Computed values

[PBEsol] HfZrSe3Te in C2/m, neutral Hf-on-Zr antisite (next to 6 Se), 36-atom cell, from the pure elements (remark: doubtful: it includes the strain energy of another functional's geometry): formation energy = -0.02 eV
[MACE-MPA-0 (machine-learned potential)] Ga6P4AsSb in Pm, neutral P-on-Ga antisite (site 1 of 6), 24-atom supercell, referenced to the pure elements: formation energy = 2.16 eV
[r2SCAN+D3(BJ)] ScGa4Al3N8 in Cm, neutral Ga-site vacancy (site 4 of 4), 32-atom supercell, referenced to the pure elements: formation energy = 7.69 eV
[r2SCAN+rVV10] TaWMoSe6 in Cm, neutral Se-site vacancy (site 4 of 6), 27-atom supercell, referenced to the pure elements: formation energy = 3.22 eV